Calculated properties

## Pt$_3$LaP (I4mm)
DFT (r2SCAN) results
bulk modulus: 167 GPa

## Zr$_2$CaTeO$_8$ (Cmmm)
r2SCAN with spin–orbit coupling results
VB spin splitting: 0.00 meV
spin-splitting parameter α of the valence band: 0.00 eV Å
SOC-induced conduction-band spin splitting: 0.00 meV
SOC-induced spin-splitting parameter α (conduction band): 0.00 eV Å